Calculated properties

r²SCAN predicts that BiAlO₃ (R3m, No. 160) (+2.4% (0001) biaxial strain) has a unit-cell edge length a of 5.498 angstrom, a c lattice constant of 6.682 angstrom, a density of 8.086 g/cm3, an average distance from each atom to its closest neighbor of 1.955 angstrom and a strain along the (0001) plane normal of -0.517 %. In the lab, unstrained BiAlO3 (perovskite, R3c) shows a density of 8.201 g/cm³ (from unit-cell volume).
GGA-PBEsol gives Ti2SiGe (C2/m) (-1.2% biaxial strain in the (010) plane) a unit-cell edge length a of 4.312 angstrom, a b lattice parameter of 3.682 angstrom, a c lattice constant of 7.432 angstrom, a density of 5.549 g/cm3, an average distance from each atom to its closest neighbor of 2.592 angstrom and a minimum first-shell coordination distance d_min of Ge of 2.663 angstrom.
LDA predicts that GaSb (-3% [111] uniaxial strain) has a unit-cell edge length a of 6.014 angstrom, a density of 5.854 g/cm3, an average distance from each atom to its closest neighbor of 2.582 angstrom, a minimum first-shell coordination distance d_min of Sb of 2.582 angstrom, a distance from antimony to the furthest atom in its first coordination sphere of 2.612 angstrom and a ⟨ε⊥⟩ of 0.719 %. In the lab, unstrained GaSb (F-43m) shows a density of 5.6137 g/cm³ (single crystal, 298 K). In the lab, unstrained GaSb (zinc blende, F-43m) shows a = 6.118 Å.
PBE+D3(BJ) gives HfTi₄Se₁₀ (P3̄m1, No. 164) (-1.2% (0001) biaxial strain) a unit-cell edge length a of 3.491 angstrom, a c lattice constant of 29.57 angstrom, a density of 6.168 g/cm3, an average distance from each atom to its closest neighbor of 2.560 angstrom, a minimum first-shell coordination distance d_min of Se of 2.542 angstrom and a distance from selenium to the furthest atom in its first coordination sphere of 2.628 angstrom.
GGA-PBE gives IrNi₂Au (Pmmm, No. 47) (at 3 GPa) a unit-cell edge length a of 2.725 angstrom, a b lattice parameter of 3.546 angstrom, a c lattice constant of 5.551 angstrom, a density of 15.68 g/cm3, an average distance from each atom to its closest neighbor of 2.570 angstrom and a minimum first-shell coordination distance d_min of Ir of 2.563 angstrom.
GGA-PBEsol gives InGaN₂ (P3m1, No. 156) a unit-cell edge length a of 3.354 angstrom, a c lattice constant of 5.501 angstrom, a density of 6.587 g/cm3, an average distance from each atom to its closest neighbor of 1.993 angstrom, a minimum first-shell coordination distance d_min of Ga of 1.923 angstrom and a distance from gallium to the furthest atom in its first coordination sphere of 2.024 angstrom.
r²SCAN predicts that PtNiSi2 (Pm) has a unit-cell edge length a of 7.896 angstrom, a b lattice parameter of 3.476 angstrom, a c lattice constant of 7.924 angstrom, a density of 9.503 g/cm3, an average distance from each atom to its closest neighbor of 2.328 angstrom and a ∠(a, c) of the conventional cell of 95.15 °.
GGA-PBEsol gives Ba₂NBr (R3̄m, No. 166) a unit-cell edge length a of 4.110 angstrom, a c lattice constant of 23.58 angstrom, a density of 5.323 g/cm3 and an average distance from each atom to its closest neighbor of 2.948 angstrom.